Simulation summary

monoclinic HfO2 (space group P21/c), C on O's site, on the O site with 3 Hf neighbours at a mean 2.08 Å, net spin 0 μB at charge +4 and 1 μB at charge +3, in a metastable form at charge +4 by DD-r2SCAN (remark: it has rearranged away from the named sites; the host also self-traps holes; such values missed their lab check) => emission FWHM at 0 K for hole capture in charge state +3 0.57 eV
P42/nmc tetragonal ZrO₂, Co on 6.25% of cation sites, compensating O vacancies on 3.12% of O sites, zero pressure, one Zr₃₀Co₂O₆₂ SQS by HSE06 on r2SCAN+rVV10 geometries (remark: the same calculation in r2SCAN+rVV10 missed its lab check) => relative energy with respect to the ferroelectric Pca2_1 phase -10.3 meV per formula unit
isolated neutral Ne–Ge atom pair, ΔE = E_pair − ΣE_atom, lowest electronic state identified by scalar-relativistic ωB97M-V (remark: not checked against measurements) => interaction energy ΔE_int at 0.45 Å 876.6 eV, interaction energy ΔE_int at 0.5 Å 645.3 eV, interaction energy ΔE_int at 0.6 Å 373.2 eV, interaction energy ΔE_int at 0.7 Å 229.6 eV, interaction energy ΔE_int at 0.8 Å 138.5 eV, interaction energy ΔE_int at 0.9 Å 82.60 eV
C at the Σ3 (111)[1-10] symmetric tilt grain boundary (coherent twin) in fcc Cu, interstitial, 6.02 solute atoms per nm² by r2SCAN meta-GGA (remark: the solute's site lies off the boundary plane) => shortest C-Cu contact 1.92 angstrom, Q_Bader of solute C -1.02 e, Δδ_n (normal expansion, relative to clean GB) 0.34 angstrom
gaseous P(OH)3, name: trihydroxyphosphine by B2GP-PLYP-D3(BJ)//ωB97X-D3(BJ) (remark: not checked against measurements) => first vertical ionization energy 9.87 eV, IE_ad 8.77 eV, adiabatic electron affinity (anion is a weakly bound complex of fragments) 0.16 eV, anion VDE (anion is a weakly bound complex of fragments) 0.99 eV
zinc blende aluminum phosphide, arsenic-for-aluminum substitution, neutral defects at 1e20 cm⁻³ by PBEsol (partly with r2SCAN force constants) + T-matrix and Boltzmann transport (remark: the same calculation in r2SCAN missed its lab check; from a small supercell, whose images affect the defect strongly) => mean phonon-defect scattering rate τ⁻¹ at 1 THz from the mass perturbation V_M alone 0.15 ns⁻¹, mean phonon-defect scattering rate τ⁻¹ at 1.5 THz from the mass perturbation V_M alone 1.1 ns⁻¹, mean phonon-defect scattering rate τ⁻¹ at 2 THz from the mass perturbation V_M alone 5.9 ns⁻¹, mean phonon-defect scattering rate τ⁻¹ at 3 THz from the mass perturbation V_M alone 96 ns⁻¹, mean phonon-defect scattering rate τ⁻¹ at 4 THz from the mass perturbation V_M alone 45 ns⁻¹, mean phonon-defect scattering rate τ⁻¹ at 6 THz from the mass perturbation V_M alone 29 ns⁻¹
non-crystalline InGaZnO₄ formed by cooling at 3 kelvin per picosecond, O atom (neighbours Ga at 1.83 Å (which has 4 O), Zn at 1.89 Å (4 O), Ga at 2.00 Å (4 O), In at 2.65 Å (6 O); 2.06 Å from the defect) at an O vacancy (charge +2; the missing O was bonded to 2 Ga and 1 Zn; nearest metals Ga at 1.9 Å, Zn at 1.9 Å, Ga at 2.0 Å, Zn at 3.2 Å and Zn at 3.3 Å), broadened by 1 eV, energy scale aligned to the experimental peak of ZnO by LAK with a full core hole on r2SCAN geometries (remark: not checked against measurements; a learned potential made the glass) => height of the only peak in the O K-edge absorption cross-section 1.19 Mb
cyclo-CCH₂CH₂CHCHCH₂CH₂CH adsorbed on Rh(211) by optB88-vdW//rev-vdW-DF2 (remark: the same calculation in rev-vdW-DF2 missed its lab check) => formation energy relative to CH₄(g) and H₂(g) 5.90 eV